Simulation summary

Calculations on the reaction O-H* + Hf(NMe2)4 → O-Hf(NMe2)3* + HNMe2 (Hf(NMe2)4 = tetrakis(dimethylamido)hafnium) at a full inhibitor layer of bis(dimethylamino)dimethylsilane (bound by SiMe2(NMe2)2 + H* → SiC4H12N* + C2H7N; 2.1 per nm²) on a-SiO2 with a surface OH coverage of 4.1 per nm² (10 Pa gas pressure, 1.45 nm² cell) with transition-state theory on r2SCAN+rVV10 (remark: not checked against measurements; one patch of a glass that a learned potential made; the slab has a lower form; with estimated vibrations) yield a decadic logarithm of the rate constant for release of the gaseous product from the surface in s⁻¹ at 250 °C of 11.6 and a log10 γ (γ = reaction probability per collision) at 250 °C of -6.2.